Computed values

Formula; Symmetry; Case; Theory; Remark; Result
Zn2SeTe; I-42d; -; GGA-PBEsol; without LO-TO splitting; maximum zone-center phonon frequency (no LO-TO splitting) 213 1/cm
MgHg3Se2Te2; Pmm2; neutral Te vacancy (next to 2 Hg and 2 Mg), 32-atom cell; r²SCAN; -; "average displacement of first-nearest-neighbor atoms away from the defect site -0.331 angstrom; max. displacement of host atoms 1.006 angstrom"